rev-vdW-DF2 predicts that GaTe [R-3m] (on the lattice of GaSe) has a density of states within about 0.2 eV of the Fermi level of 0.058 states/eV per atom.

r2SCAN-L gives beta-Sn (+3% uniaxial strain along [110]) a density of states within about 0.2 eV of the Fermi level of 0.486 states/eV per atom and a mean Fermi velocity of 12.47 10⁵ m/s.

r²SCAN predicts that CaCdSi [P6<sub>3</sub>/mmc] has a density of states within about 0.2 eV of the Fermi level of 0.117 states/eV per atom.

MS0 gives Y<sub>3</sub>CuIn<sub>2</sub>Al<sub>3</sub> [P-62m] a density of states within about 0.2 eV of the Fermi level of 0.446 states/eV per atom.

GGA-PBEsol gives LuPd [Cmcm] (on the lattice of YPd) a density of states within about 0.2 eV of the Fermi level of 0.628 states/eV per atom and a mean Fermi velocity of 5.306 10⁵ m/s.

LDA predicts that LaCo<sub>3</sub>Pd<sub>2</sub> [Cmmm] has a density of states within about 0.2 eV of the Fermi level of 1.173 states/eV per atom, a spin polarisation near the Fermi level of -67.41 % and a largest spin moment on one atom of 1.527 μB.

GGA-PBEsol gives Ta<sub>3</sub>MoC<sub>4</sub> [Pmmm] a density of states within about 0.2 eV of the Fermi level of 0.390 states/eV per atom, a shear modulus (Hill average) of 217.3 GPa, a Young's modulus (Hill average) of 539.0 GPa, a Poisson's ratio (Hill average) of 0.240, a longitudinal speed of sound in a polycrystal of 6.924 km/s and a transverse speed of sound in a polycrystal of 4.049 km/s.

mBEEF gives IrCoSi<sub>2</sub> [Pmn2<sub>1</sub>] (on the lattice of IrPdSi2) a density of states within about 0.2 eV of the Fermi level of 0.729 states/eV per atom.